{"formula": "Ti4Se3Te5", "sg": "Pm", "xc": "PBE+D3(BJ)", "density of states within about 0.4 eV of the Fermi energy [states/eV per atom]": 0.466}